Calculations on a neutral Ga-on-La antisite in La2PdZn4Ga3 (P-4m2) (30-atom cell) with hybrid DFT (HSE06) yield a density of states within about 0.4 eV of the Fermi energy of 0.359 states/eV per atom. Calculations on Sb substituting for Si (site 5 of 10) in Si5C (Cm) (3.33% Sb) with DFT (r2SCAN) yield a density of states within about 0.4 eV of the Fermi energy of 0.086 states/eV per atom.